DFT results

With rev-vdW-DF2, we obtain for SiBr2CH3(ads) on Mo(110) (remark: some starts fell apart, so it may be short-lived) a minimum adsorbate–surface Br–Mo distance of 2.72 Å, a longest carbon-hydrogen bond length in the adsorbate of 1.11 Å, a r(C–Si) within the adsorbate of 1.90 Å and a longest silicon-bromine bond length in the adsorbate of 2.61 Å.